{"formula": "amorphous WO3 with 4.1 OH per nm² (a model of tungsten's native oxide), carrying the product of Mo(PhEt)2 → Mo(PhEt)* + PhEt", "case": "reaction Mo(PhEt)* + H2 → MoH(PhEt)* + H* (with that H on an atom that held the fragment), 1.46 nm² cell", "xc": "r2SCAN+rVV10", "remark": "not checked against measurements; one patch of a glass that a learned potential made; the path runs on past a lower product; the precursor's own reaction is doubtful", "reaction energy (from the separated reactants to the adsorbed products) [eV]": 0.25}
{"formula": "pristine Ru(0001)", "case": "reaction C5H9O2* + H2 → tBuCOOH + H* at a full inhibitor layer of pivalic acid (bound by tBuCOOH → C5H9O2* + ½ H2; 3.8 per nm²), 1.57 nm² cell", "xc": "RPBE//r2SCAN+rVV10", "remark": "r2SCAN+rVV10 missed its lab check on layers' densities and losses", "transition-state energy (relative to the separated reactants) [eV]": 0.42, "reaction energy (from the separated reactants to the adsorbed products) [eV]": -0.16, "reaction energy (from the separated reactants to the separated products) [eV]": -1.63, "desorption energy of the gaseous product [eV]": -1.46}
{"formula": "chlorinated monoclinic HfO2(-111), with 2.3 terminal Cl and 6.9 bridging Cl per nm²", "case": "reaction Cl* + Hf(NMe2)4 → NMe2* + HfCl(NMe2)3 (Hf(NMe2)4 = tetrakis(dimethylamido)hafnium), 1.31 nm² cell", "xc": "r2SCAN+rVV10", "remark": "includes the strain of a crowded layer", "length of the new N-Hf bond in the product [Å]": 2.03}
{"formula": "pristine Cu(100)", "case": "MoCl5 adsorbed on a full inhibitor layer of aniline (bound by aniline → C6H6N* + ½ H2; 3.9 per nm²), less one molecule per cell,, 1.01 nm² cell", "xc": "transition-state theory on rev-vdW-DF2//r2SCAN+rVV10", "remark": "not checked against measurements; the inhibitors move aside, over an unknown barrier; with estimated vibrations", "Arrhenius activation energy of molecular desorption (400 °C) [eV]": 2.86, "log10 of the rate constant of molecular desorption in s⁻¹ (250 °C)": -10.0, "log10 of the rate constant of molecular desorption in s⁻¹ (400 °C)": -3.8, "log10 of the rate constant of molecular desorption in s⁻¹ (550 °C)": 0.1}
{"formula": "TiN(111) with a full monolayer of O at the next-layer N lattice sites and 1/3 ML H bonded to O", "case": "reaction O-H* + Ru(cymene)(chd) → O-Ru(chd)(cymene·H)* (Ru(cymene)(chd) = (1,3-cyclohexadiene)(p-cymene)ruthenium), 0.93 nm² cell, gas at 10 Pa", "xc": "transition-state theory on rev-vdW-DF2//r2SCAN+rVV10", "remark": "this method missed its lab check on sticking probabilities; crowded by its periodic images; from a constrained structure, not a true saddle; with estimated vibrations", "log10 of the rate constant of the reaction from the adsorbed state in s⁻¹ (250 °C)": 1.0}
{"formula": "pristine W(110)", "case": "MoCl5 adsorbed on a full inhibitor layer of phenol (bound by phenol → C6H5O* + ½ H2; 2.7 per nm²), less one molecule per cell,, 1.48 nm² cell, gas at 10 Pa", "xc": "transition-state theory on rev-vdW-DF2//r2SCAN+rVV10", "remark": "not checked against measurements; with estimated vibrations", "log10 of the equilibrium fractional coverage by the intact molecule, ignoring reactions (400 °C)": 0.0}
{"formula": "pristine Co(0001)", "case": "bis(ethylcyclopentadienyl)ruthenium adsorbed on a full inhibitor layer of acetic acid (bound by AcOH → C2H3O2* + ½ H2; 6.8 per nm²), less one molecule per cell,, 1.47 nm² cell, gas at 10 Pa", "xc": "transition-state theory on optB88-vdW//r2SCAN+rVV10", "remark": "not checked against measurements; with estimated vibrations", "log10 of the equilibrium fractional coverage by the intact molecule, ignoring reactions (250 °C)": -7.3}
{"formula": "amorphous TiO2 with 4.1 OH per nm², carrying the product of O-H* + MoCp2H2 → O-MoH(C5H5)2* + H2", "case": "reaction MoH(C5H5)2* + H2 → MoH2(C5H5)2* + H* (with that H on an atom that held the fragment, and then MoC10H12 leaves to the gas), 1.46 nm² cell, gas at 10 Pa", "xc": "transition-state theory on optB88-vdW//r2SCAN+rVV10", "remark": "not checked against measurements; one patch of a glass that a learned potential made; with estimated vibrations", "Arrhenius activation energy of desorption of the gaseous product (250 °C) [eV]": 1.29, "log10 of the rate constant of desorption of the gaseous product in s⁻¹ (250 °C)": 5.7}